Simulation summary

When Rh3PtAl4 (Pmmm, no. 47) is calculated with r²SCAN+D3(BJ)+SOC, the V/N is 13.3 Å³/atom.

We ran B1WC on Te2SeSO8 (Cm, no. 8) and found that its calculated E_g is 4.19 eV.